Computed values

## vanadium tungsten oxide V2WO8 (P-3m1)
r2SCAN+U results
volume per atom: 14.3 A^3/atom